{"compound": "SrAl₂", "space_group": "Imma, No. 74", "system": "(0 1 1) slab", "method": "DFT (r2SCAN)", "remark": "on (011), next to Al and Sr, at a higher saddle than the lowest, with the bond at 1.21 Å", "r2SCAN TS energy for N₂ dissociation relative to the gas-phase molecule and clean surface [eV]": 0.347}
{"compound": "Y₄Fe₃Al₁₆", "space_group": "P4/mmm, No. 123", "system": "(0 0 1) slab", "method": "DFT (r2SCAN)", "remark": "on the YAl side of (001), next to Al and Y, at a higher saddle than the lowest, with the bond at 1.20 Å", "r2SCAN TS energy for N₂ dissociation relative to the gas-phase molecule and clean surface [eV]": 0.124}
{"compound": "Er₂Ni₂Al", "space_group": "Immm, No. 71", "system": "(0 0 1) slab", "method": "DFT (r2SCAN)", "remark": "on (001), next to Al, Er and Ni, at a higher saddle than the lowest, with the bond at 1.40 Å", "r2SCAN TS energy for N₂ dissociation relative to the gas-phase molecule and clean surface [eV]": 0.137}
{"compound": "Y₆In₃O", "space_group": "Cmc2₁, No. 36", "system": "(0 0 1) slab", "method": "DFT (r2SCAN)", "remark": "on the In side of (001), next to Y, at a higher saddle than the lowest, with the bond at 1.44 Å", "r2SCAN TS energy for N₂ dissociation relative to the gas-phase molecule and clean surface [eV]": -2.238}